First-principles data

| crystal | symmetry | system | method | remark | result |
|---|---|---|---|---|---|
| HfZrO4 | Pc | interstitial Pt, an ordered alloy, in the lowest form on its migration path | HSE06 | a rival form or path lies close; not checked against measurements | relaxation volume (charge 0) 22.1 Å³ |
| polar Pca2₁ phase of Hf0.5Zr0.5O2 with 6.25 cat.% Sc and compensating vacancies on 1.56% of O sites | - | (111) film, +3% biaxial strain, Hf15Zr15Sc2O63 SQS cell, single domain, axis 1 = long axis, axis 3 ∥ P (fluorite reference) | PBEsol | not checked against measurements | piezoelectric constant d33,f of a clamped film (along its normal) 3.45 pm/V |
| HF-mediated Si–N bond cleavage in the Si(OH)3-NH2 cluster model of SiN_x in water | - | explicit solvation by 3 further H2O, 1 mol dm⁻³ etchant, by an associative mechanism | ωB97M-V/SMD//B3LYP-D4 | this method missed its lab check; ωB97M-V's Si-N barriers are far below those from measured etch rates | gas-phase electronic part of the Gibbs energy barrier at 25 °C 99.5 kJ/mol; continuum solvation part of the Gibbs energy barrier at 25 °C -70.2 kJ/mol; zero-point part of the Gibbs energy barrier at 25 °C -11.0 kJ/mol; thermal enthalpy part of the Gibbs energy barrier at 25 °C 2.3 kJ/mol; entropic (-TΔS) part of the Gibbs energy barrier at 25 °C -4.2 kJ/mol |
| a Si dangling bond (backed by two Si and one O) near the interface of HfO2 on Si(001) | - | 0.4 Å into the Si from interface 1, the upper (001) face of Si against HfO2, total charge 0, reaction: Si• + H2 → Si-H + H | HSE06 | one path at one site in one model; the released atom ends up bonded, not free; an end point may not be fully relaxed; more than one step, with one saddle converged; this method missed its lab check | forward barrier 0.76 eV |
| hydroxylated monoclinic ZrO2(-111) with 4.5 bridging OH nm⁻² | - | reaction Hf(MeCp)2Me2 → Hf(MeCp)2Me* + Me* (Hf(MeCp)2Me2 = dimethylbis(methylcyclopentadienyl)hafnium), in-plane cell area 1.33 nm² | optB88-vdW//r2SCAN+rVV10 | not checked against measurements | reaction energy (from the separated reactants to the adsorbed products, with the surface annealed) -1.41 eV |
| one Co atom on defect-free freestanding single-layer 1H-MoTe2 | - | TS for passing through the sheet | r2SCAN+rVV10 | - | deformation energy of the sheet 3.16 eV |
| gas-phase dissociation SnCl4(py) → SnCl3(py) + Cl | - | py: pyridine | ωB97M-V//ωB97X-D3(BJ) | not checked against measurements | bond dissociation energy at 0 K 3.40 eV |
| gas-phase reaction Ru(CH2CHCH2)2(cod) → RuH(CH2CHCH2)(cod) + CH2CCH2 | - | cod: 1,5-cyclooctadiene | transition-state theory on PBE0-D3(BJ)//ωB97M-V with Lindemann falloff | the same calculation in ωB97M-V missed its lab check on main-group rates; the saddle lies below the separated products; a bond opens before this saddle, over an unknown barrier | log10 of an upper bound on the rate constant in s⁻¹ (300 °C, in 100 Pa of N2) -0.2 |